DFT results

Calculations on IrAg2CuAl2 [No. 115] with DFT-PBEsol yield a lattice parameter along the a axis of 4.387 angstrom, a cell parameter along the c axis of 5.451 angstrom, a mass density of 8.317 g/cm³, a nearest-neighbor distance averaged over all atoms of 2.487 angstrom, a shortest Ag nearest-neighbour distance of 2.478 angstrom and a maximum first-shell Ag–neighbour separation r_max of 2.761 angstrom.